Calculated properties

Compound, Case, Method, Contribution of nitrogen 2p atomic orbitals to the molecular orbital that loses an electron on vertical ionization [%], Contribution of hydrogen 1s atomic orbitals to the molecular orbital that loses an electron on vertical ionization [%], Contribution of yttrium 4d atomic orbitals to the molecular orbital that loses an electron on vertical ionization [%], Contribution of carbon 2p atomic orbitals to the molecular orbital that loses an electron on vertical ionization [%], r_rms of the orbital vacated on vertical ionisation [Å]
gaseous YH(NEtMe)2, name: bis(ethylmethylamido)hydridoyttrium, ωB97M-V//ωB97X-D3(BJ), 71, 14, 6, 5, 1.7